Computed values

H2O(ads) → OH(ads) + H(ads) on Ru(0001) at an O precoverage of 7.9 nm⁻², 1.02 nm² cell; optB88-vdW//rev-vdW-DF2 (remark: not checked against measurements); ΔE_rxn (species adsorbed separately): 0.61 eV
(2×1)-O/Mo(110) with 1/2 ML of O at 3-fold sites, reaction Ru(dmbd)(CO)3 → Ru(dmbd)(CO)2* + CO* (Ru(dmbd)(CO)3 = tricarbonyl(2,3-dimethylbutadiene)ruthenium), 1.12 nm² cell; RPBE//r2SCAN+rVV10 (remark: not checked against measurements; the product is barely a minimum); ΔE_rxn (separated reactants → adsorbed products): 0.89 eV